Calculated properties

monoclinic WAu5 [P2/m] by r2SCAN meta-GGA => mean distance from W to its 12 nearest neighbours 2.879 Å
orthorhombic Mn3WB8 [Fmmm] by r2SCAN meta-GGA => mean distance from W to its 12 nearest neighbours 2.376 Å